Simulation summary

| compound | space group | functional | electron Fröhlich coupling constant | Fröhlich polaron coupling constant for holes | mean polar LO phonon energy [meV] |
|---|---|---|---|---|---|
| strontium metavanadate (SrV2O6) | #15 | DFT-r2SCAN | 6.37 | 9.35 | 55 |